PBEsol gives a (001) slab of AlCoRu in Cmcm, orthorhombic (film 8.5 angstroms in thickness) an average nearest-neighbor distance ⟨d_NN⟩ of 2.418 Å, a distance between the top and bottom atomic planes of the slab of 6.834 Å and a shortest interatomic distance of 2.319 Å.
PBE predicts that a (001) slab of fcc platinum (film 7.9 angstroms in thickness) has an average nearest-neighbor distance ⟨d_NN⟩ of 2.764 Å, a distance between the top and bottom atomic planes of the slab of 5.814 Å and a shortest interatomic distance of 2.764 Å.
PBEsol gives a (100) slab of Ti2LaKO6 in I-42m, tetragonal (film 5.5 angstroms in thickness) an average nearest-neighbor distance ⟨d_NN⟩ of 1.968 Å, a distance between the top and bottom atomic planes of the slab of 4.594 Å and a shortest interatomic distance of 1.768 Å.
PBE predicts that a (110) slab of SnIn in P4/mmm, tetragonal (film 4.7 angstroms in thickness) has an average nearest-neighbor distance ⟨d_NN⟩ of 3.295 Å, a distance between the top and bottom atomic planes of the slab of 2.875 Å and a shortest interatomic distance of 3.014 Å.
r²SCAN predicts that a (010) slab of Nb2ZrCN2 in Immm, orthorhombic (film 4.5 angstroms in thickness) has an average nearest-neighbor distance ⟨d_NN⟩ of 2.158 Å, a distance between the top and bottom atomic planes of the slab of 2.463 Å and a shortest interatomic distance of 2.123 Å.
PBE+D3(BJ) gives a two-dimensional crystal of BiSbTe2Se in R3m, rhombohedral (2 ML) an average nearest-neighbor distance ⟨d_NN⟩ of 2.979 Å, a vertical distance between the top and bottom atoms of 17.22 Å and an average spacing between adjacent layers of 9.882 Å.
r²SCAN predicts that a (100) slab of orthorhombic perovskite calcium ruthenium trioxide (film 5.5 angstroms in thickness) has an average nearest-neighbor distance ⟨d_NN⟩ of 1.970 Å, a distance between the top and bottom atomic planes of the slab of 4.840 Å and a shortest interatomic distance of 1.821 Å.
PBE+D3(BJ) gives a sheet of WO2 in R3m (4 layers) an average nearest-neighbor distance ⟨d_NN⟩ of 2.052 Å, a vertical distance between the top and bottom atoms of 17.61 Å and an average spacing between adjacent layers of 5.040 Å.
PBEsol gives a (001) slab of BaSeS3 in P21/m, monoclinic (film 6.8 angstroms in thickness) an average nearest-neighbor distance ⟨d_NN⟩ of 2.393 Å, a distance between the top and bottom atomic planes of the slab of 5.058 Å and a shortest interatomic distance of 2.173 Å.
PBE gives a (001)-oriented film of titanium monoselenide (around 9 angstroms thick, outermost selenium swapped out for boron) an average nearest-neighbor distance ⟨d_NN⟩ of 2.415 Å, a vertical distance between the top and bottom atoms of 7.259 Å and a nearest-neighbour distance from a substitution site to the rest of the slab of 2.252 Å.
PBEsol predicts that a (100) slab of ZrGa2-type Al2Ti (film 3.9 angstroms in thickness) has an average nearest-neighbor distance ⟨d_NN⟩ of 2.753 Å, a distance between the top and bottom atomic planes of the slab of 2.128 Å and a shortest interatomic distance of 2.715 Å.
PBEsol gives the (001) surface of B20 NiSi in P213 (6.7 Å film) an average nearest-neighbor distance ⟨d_NN⟩ of 2.299 Å, a distance between the top and bottom atomic planes of the slab of 5.302 Å and a shortest interatomic distance of 2.268 Å.
PBE gives a (010) slab of PdCo4 in Immm, orthorhombic (film 5.3 angstroms in thickness) an average nearest-neighbor distance ⟨d_NN⟩ of 2.433 Å, a distance between the top and bottom atomic planes of the slab of 3.593 Å and a shortest interatomic distance of 2.372 Å.
rev-vdW-DF2 predicts that a sheet of Sn2SSe in Pmc21 (2 layers) has an average nearest-neighbor distance ⟨d_NN⟩ of 2.678 Å, a vertical distance between the top and bottom atoms of 8.630 Å and an average spacing between adjacent layers of 5.720 Å.
PBE predicts that a (10-10)-oriented film of AlSc2N3 (≈8-Å-thick layer, film plane {211} in the underlying cubic frame, outermost Sc exchanged for Ga) has an average nearest-neighbor distance ⟨d_NN⟩ of 1.965 Å, a vertical distance between the top and bottom atoms of 6.725 Å and a nearest-neighbour distance from a substitution site to the rest of the slab of 1.903 Å.
PBE predicts that a (101) slab of copper(II) oxide in P42/mmc, tetragonal (film 7.7 angstroms in thickness) has an average nearest-neighbor distance ⟨d_NN⟩ of 1.880 Å, a distance between the top and bottom atomic planes of the slab of 6.209 Å and a shortest interatomic distance of 1.843 Å.
PBE predicts that a (010) slab of ordered Ta0.5Nb0.5Sb in Imm2, orthorhombic (film 3.7 angstroms in thickness) has an average nearest-neighbor distance ⟨d_NN⟩ of 2.745 Å, a distance between the top and bottom atomic planes of the slab of 5.583 Å and a shortest interatomic distance of 2.672 Å.
PBE predicts that a (11-20) slab of LaCaNaI6 in P312, trigonal (film 15.9 angstroms in thickness) has an average nearest-neighbor distance ⟨d_NN⟩ of 3.112 Å, a distance between the top and bottom atomic planes of the slab of 15.62 Å and a shortest interatomic distance of 2.949 Å.
LDA gives a (0001) slab of InMo3Se3 in P63/m, hexagonal (film 8.9 angstroms in thickness) an average nearest-neighbor distance ⟨d_NN⟩ of 2.597 Å, a distance between the top and bottom atomic planes of the slab of 6.907 Å and a shortest interatomic distance of 2.504 Å.
r²SCAN predicts that the (0001) surface of hcp Ag in P63/mmc (7.1 Å film) has an average nearest-neighbor distance ⟨d_NN⟩ of 2.888 Å, a distance between the top and bottom atomic planes of the slab of 4.733 Å and a shortest interatomic distance of 2.888 Å.
PBE predicts that a (001) slab of SnHfO4 in P2/c, monoclinic (film 7.9 angstroms in thickness) has an average nearest-neighbor distance ⟨d_NN⟩ of 2.065 Å, a distance between the top and bottom atomic planes of the slab of 6.267 Å and a shortest interatomic distance of 2.060 Å.
PBE+D3(BJ) predicts that a sheet of WSSe in Cm (1 layer) has an average nearest-neighbor distance ⟨d_NN⟩ of 2.450 Å, a vertical distance between the top and bottom atoms of 3.446 Å, a lattice constant a of 3.221 Å and a unit-cell parameter b of 16.71 Å.
PBEsol predicts that a (11-20) slab of AlBN2 in P3m1, trigonal (film 4.3 angstroms in thickness) has an average nearest-neighbor distance ⟨d_NN⟩ of 1.575 Å, a distance between the top and bottom atomic planes of the slab of 3.065 Å and a shortest interatomic distance of 1.430 Å.
PBE gives the (010) surface of HfZrNbN3 in Imm2 (4.5 Å film) an average nearest-neighbor distance ⟨d_NN⟩ of 2.208 Å, a distance between the top and bottom atomic planes of the slab of 2.662 Å and a shortest interatomic distance of 2.127 Å.
PBEsol gives a (110) slab of Au4V in I4/m, tetragonal (film 9.1 angstroms in thickness) an average nearest-neighbor distance ⟨d_NN⟩ of 2.744 Å, a distance between the top and bottom atomic planes of the slab of 7.924 Å and a shortest interatomic distance of 2.697 Å.
r²SCAN gives a (11-20) slab of Al2NP in P3m1, trigonal (film 6.9 angstroms in thickness) an average nearest-neighbor distance ⟨d_NN⟩ of 1.955 Å, a distance between the top and bottom atomic planes of the slab of 6.308 Å and a shortest interatomic distance of 1.799 Å.
PBE predicts that a (110) slab of B2 RuHf in Pm-3m, cubic (film 6.9 angstroms in thickness) has an average nearest-neighbor distance ⟨d_NN⟩ of 2.750 Å, a distance between the top and bottom atomic planes of the slab of 4.562 Å and a shortest interatomic distance of 2.703 Å.
PBEsol gives a (11-20) slab of wurtzite cadmium(II) oxide in P63mc, hexagonal (film 7.3 angstroms in thickness) an average nearest-neighbor distance ⟨d_NN⟩ of 2.136 Å, a distance between the top and bottom atomic planes of the slab of 5.557 Å and a shortest interatomic distance of 2.107 Å.
PBEsol predicts that a (010) slab of SnBa2 in Pnma, orthorhombic (film 5.5 angstroms in thickness) has an average nearest-neighbor distance ⟨d_NN⟩ of 3.408 Å, a distance between the top and bottom atomic planes of the slab of 3.680 Å and a shortest interatomic distance of 3.400 Å.
rev-vdW-DF2 predicts that a two-dimensional crystal of r-boron nitride in R3m, rhombohedral (2 ML) has an average nearest-neighbor distance ⟨d_NN⟩ of 1.449 Å, a vertical distance between the top and bottom atoms of 3.283 Å and an average spacing between adjacent layers of 3.282 Å.
PBEsol predicts that the (110) surface of CrTiN2 in P4/mmm (6.2 Å film) has an average nearest-neighbor distance ⟨d_NN⟩ of 2.041 Å, a distance between the top and bottom atomic planes of the slab of 4.264 Å and a shortest interatomic distance of 1.967 Å.
PBE predicts that the (10-10) surface of AlGaN2 in R-3m (5.1 Å film) has an average nearest-neighbor distance ⟨d_NN⟩ of 1.834 Å, a distance between the top and bottom atomic planes of the slab of 7.018 Å and a shortest interatomic distance of 1.769 Å.